Computed values

At the DFT (r2SCAN) level, Sc₃GeSe₂ in Immm shows a ratio of the second-greatest to the greatest of the three principal plasma energies of 0.91, a share of sunlight that a flat surface absorbs of 59 %, a transmittance of daylight through a film 10 nm thick of 38 %, a plasmonic quality −ε1/ε2 at 633 nm of 0.00, a reflectance at 633 nm of 38 % and a contrast of the reflectance between polarisations at 633 nm of 3 points.